Calculated properties

TaW2Al5 [P4/mmm] by r2SCAN meta-GGA => near-Fermi-level density of states (DOS, window half-width ≈ 0.2 eV) 0.606 states/eV per atom
Mn2Ge [P6_3/mmc] by DFT-LDA => near-Fermi-level density of states (DOS, window half-width ≈ 0.2 eV) 1.110 states/eV per atom, spin polarization near the Fermi level -2.83 %, maximum atom-resolved spin moment 1.755 Bohr magnetons
A15 V3Ir, +2.4% biaxial strain in the (110) plane, other dimensions held by DFT (PBEsol) (remark: doubtful) => near-Fermi-level density of states (DOS, window half-width ≈ 0.2 eV) 0.757 states/eV per atom
TiGaBr6 [R-3] by r2SCAN meta-GGA => near-Fermi-level density of states (DOS, window half-width ≈ 0.2 eV) 0.299 states/eV per atom
HfPd2In [P4/mmm], +1.6% biaxial strain in the (001) plane by HSEsol+SOC => near-Fermi-level density of states (DOS, window half-width ≈ 0.2 eV) 0.369 states/eV per atom, average Fermi velocity 5.103 10⁵ m/s, strain energy per atom 6.001 meV atom⁻¹, average of the two in-plane principal stresses (tension taken as positive) 3.391 GPa
K2TaRuO6 [Fm-3m] by r²SCAN-L (remark: not the ground state) => near-Fermi-level density of states (DOS, window half-width ≈ 0.2 eV) 0.286 states/eV per atom, spin polarization near the Fermi level 42.01 %, maximum atom-resolved spin moment 1.508 Bohr magnetons
Ag, +1.5% biaxial strain in the (111) plane, other dimensions held by DFT-LDA => near-Fermi-level density of states (DOS, window half-width ≈ 0.2 eV) 0.261 states/eV per atom, average Fermi velocity 14.32 10⁵ m/s, strain energy per atom 6.625 meV atom⁻¹, average of the two in-plane principal stresses (tension taken as positive) 4.150 GPa
Nb2AgTe4 [P3m1] by LAK => near-Fermi-level density of states (DOS, window half-width ≈ 0.2 eV) 0.583 states/eV per atom